Computed values

| Crystal | Symmetry | System | Method | Remark | Result |
|---|---|---|---|---|---|
| Al2Ga2P2NSb | Pmm2 | - | GGA-PBEsol | - | B0 76 GPa |
| Lu7InO12 | Pm | - | GGA-PBEsol | doubtful | direction-averaged hole mass mh (harmonic mean) 2.184 m₀ |
| GdTaO4 | P2/c | +1% biaxial strain in the (001) plane | HSE | - | calculated electronic band gap 5.75 eV |
| In2GaTe2Se | P-3m1 | - | r²SCAN+SOC | - | calculated electronic band gap 0.00 eV |